Simulation summary

| Compound | Case | Functional | Remark | Result |
|---|---|---|---|---|
| clean (111)B surface of GaAs with 2×2 reconstruction | reaction Sb2(g) → Sb2* (adsorption of a growth species), 1.66 nm² supercell | rev-vdW-DF2//r²SCAN+rVV10 | not checked against measurements; a bond of the slab itself opens | energy change on adsorption ΔE -1.38 eV |
| H* on Ti(0001) | 1.9 hydrogen atoms per square nanometre, energetically most favourable site | BEEF-vdW on rescaled rev-vdW-DF2 geometries | the same calculation in rev-vdW-DF2 missed its lab check on pure metals; magnetic, but relaxed without spin | ΔE_H = E(H*) − E(*) − ½ E(H2, gas) -0.98 eV |